| Crystal | Symmetry | Method | Remark | Result |
|---|---|---|---|---|
| SiSb2Te4 | R-3m | r²SCAN+rVV10 | doubtful: the gap is so narrow that the bands may be inverted | hole mass (harmonic mean over directions) 0.053 m_e |
| AsSeCl | P3m1 | HSE06+D3(BJ) | - | hole mass (harmonic mean over directions) 0.828 m_e; shear modulus (Hill average) 21.38 GPa; Young's modulus (Hill average) 53.21 GPa; elastic constant C11 98.63 GPa; elastic constant C12 26.53 GPa; elastic constant C13 14.12 GPa |
| MgHgGePbP4 | I-4 | hybrid DFT (HSE06) | - | hole mass (harmonic mean over directions) 0.155 m_e; energy of mixing from Hg2GePbP4 and Mg2GePbP4 in the I-4 structure -1.369 meV/atom |
| Cd2ZnS2Te | Imm2 | DFT (PBEsol) | doubtful | hole mass (harmonic mean over directions) 0.192 m_e |
| Si8Se3S | Cm | BEEF-vdW | doubtful: the gap is so narrow that the bands may be inverted | hole mass (harmonic mean over directions) 0.328 m_e |
| Be3HgTe4 | P-43m | WC | - | hole mass (harmonic mean over directions) 0.267 m_e; shear modulus (Hill average) 27.90 GPa; Young's modulus (Hill average) 71.69 GPa; elastic constant C11 82.43 GPa; elastic constant C12 41.95 GPa; elastic constant C44 34.60 GPa |
| ZnAs2F12 | P-1 | rVV10 | doubtful | hole mass (harmonic mean over directions) 4.926 m_e |
| Ge4Zn2O4BrCl3 | P1 | r²SCAN+rVV10 | doubtful | hole mass (harmonic mean over directions) 1.374 m_e |